Calculated properties

[rVV10] SnCuS3 [R-3], uniaxial [0001] strain of -2.25%: density of states N(E) averaged over approximately E_F ± 0.2 eV = 0.843 states/eV per atom, strain energy = 1.035 meV/atom, uniaxial stress (tension positive) = -0.667 GPa
[LDA] Zr2As [I4/mmm], +1% uniaxial strain along [001]: density of states N(E) averaged over approximately E_F ± 0.2 eV = 0.619 states/eV per atom
[WC] NiCuCoAl [Pmmm]: density of states N(E) averaged over approximately E_F ± 0.2 eV = 0.748 states/eV per atom, average Fermi velocity = 2.414 10⁵ m/s, near-E_F spin polarization = -54.98 %, highest spin magnetic moment among all atomic sites = 0.720 Bohr magnetons
[LDA] AlZr4C2Sb [P-6m2]: density of states N(E) averaged over approximately E_F ± 0.2 eV = 0.381 states/eV per atom
[MS0] A15 PtMo3 [Pm-3n] (remark: doubtful: the average over energy may be far from the value at the Fermi level itself, and can even change the other way): density of states N(E) averaged over approximately E_F ± 0.2 eV = 1.009 states/eV per atom
[r2SCAN] CuW3 [Pm-3n], cell parameters taken from W3Al: density of states N(E) averaged over approximately E_F ± 0.2 eV = 0.758 states/eV per atom
[HSEsol] AlBAsSb [R3m] (remark: doubtful: the cell's symmetry or starting geometry may have kept it from a lower structure): density of states N(E) averaged over approximately E_F ± 0.2 eV = 0.087 states/eV per atom
[GAM] GaHf2N [P63/mmc]: density of states N(E) averaged over approximately E_F ± 0.2 eV = 0.329 states/eV per atom